Computed values

According to HSE, InTeI (P3m1) has a calculated electronic band gap of 1.80 eV.